{"formula": "gas-phase reaction Rh(CH2CHCH2)3 + CH3SH → Rh(CH2CHCH2)2(CH3S) + CH3CHCH2", "xc": "ωB97X-D3(BJ)", "Rh-S distance (new bond in the first product) [Å]": 2.31, "Rh-S Mayer bond order (new bond in the first product)": 0.93, "Hirshfeld charge on the Rh in the first product [e]": 0.32, "H-C distance (new bond in the second product) [Å]": 1.10, "H-C Mayer bond order (new bond in the second product)": 0.96}